First-principles data

Compound; Space group; Case; Functional; Result
wurtzite AlN; P6_3mc; Os substitutional on Al (Os(Al)), charge 0, spin 1/2, about Cs symmetry, nucleus: Al with 4 N at 1.88 to 1.90 Å, 3.15 Å from the atom with the most spin, mean of 2 alike; PBEsol on HSE06 geometries; "quadrupole coupling constant CQ(²⁷Al) -1.87 MHz; ∫(ρ↑ − ρ↓) dV over the atom's Voronoi cell 0.009 electrons"
alpha-Al2O3; R-3c; N–Ga defect pair (N(O)–Ga(Al)), charge +2, spin 1/2, about C1 symmetry, nucleus: Al with 6 O at 1.84 to 2.04 Å, 2.88 Å from the atom with the most spin; HSE06; "quadrupole coupling constant CQ(²⁷Al) 6.29 MHz; η 0.44; ∫(ρ↑ − ρ↓) dV over the atom's Voronoi cell 0.008 electrons; Ns↑ − Ns↓ in the atom's PAW sphere 0.002 electrons; atomic p spin population ρp (PAW sphere) 0.004 electrons; d-orbital spin population in the atom's PAW sphere 0.002 electrons"